Computed values

r²SCAN gives neutral O$_{\mathrm{i}}$ in LaPd$_{2}$O$_{4}$ (lanthanum palladium oxide) (space group I4$_{1}$/a, #88) (28-atom cell, from the pure elements) a defect formation energy of 1.7 eV. MS1 predicts that neutral Au$_{\mathrm{i}}$ in CaAu$_{7}$ intermetallic (space group Fm$\bar{3}$m, #225) (32-atom cell, Ca-rich) (remark: doubtful: it includes the strain energy of another functional's geometry) has a defect formation energy of 0.5 eV. r²SCAN gives a neutral H interstitial in MgZr9In2 (space group P4/mmm) (24-atom cell, from the pure elements) a defect formation energy of -0.9 eV. optB86b-vdW predicts that neutral V$_{\mathrm{P}}$ (site 3 of 4) in Ga$_{5}$AlP$_{6}$ (gallium aluminum phosphide) (space group Pmm2, #25) (24-atom cell, from the pure elements) (remark: doubtful: it includes the strain energy of another functional's geometry) has a defect formation energy of 3.3 eV. PET-OMat-S (machine-learned potential) gives neutral V$_{\mathrm{Sb}}$ in AuSn$_{3}$Sb$_{2}$ (gold tin antimonide) (space group I4/mmm, #139) (30-atom cell, from the pure elements) a defect formation energy of 0.3 eV. PET-OMat-S+D3(BJ) (machine-learned potential) gives a neutral Cl interstitial in Sr3AsClBr2 (space group P4/mmm) (28-atom cell, from the pure elements) a defect formation energy of -2.3 eV. MACE-MPA-0 (machine-learned potential) predicts that neutral Vac$_{\mathrm{Pt}}$ (site 1 of 4) in VMoPt$_{4}$Si$_{6}$ (vanadium molybdenum platinum silicide) (space group Pm, #6) (24-atom cell, from the pure elements) has a defect formation energy of 2.1 eV. r²SCAN gives neutral Mg$_{\mathrm{i}}$ in MgY$_{2}$Ni intermetallic (space group P4/mmm, #123) (32-atom cell, from the pure elements) a defect formation energy of 1.0 eV. MS-B86bl predicts that a neutral S-on-Se antisite in Y8CSe3S4 (space group R-3m) (32-atom cell, from the pure elements) (remark: doubtful: it includes the strain energy of another functional's geometry) has a defect formation energy of -0.5 eV. r²SCAN+SOC predicts that neutral V$_{\mathrm{Ti}}$ in MgTiGa$_{2}$ intermetallic (space group P4/mmm, #123) (32-atom cell, from the pure elements) has a defect formation energy of 1.2 eV. GGA-PBEsol gives neutral V$_{\mathrm{Nb}}$ in HfTaNb intermetallic (space group P3m1, #156) (27-atom cell, from the pure elements) a defect formation energy of 2.2 eV. r²SCAN+rVV10 gives neutral Zr$_{\mathrm{Ni}}$ (site 2 of 4) in ZrNi$_{8}$Zn$_{3}$ intermetallic (space group P3m1, #156) (36-atom cell, from the pure elements) a defect formation energy of -0.6 eV.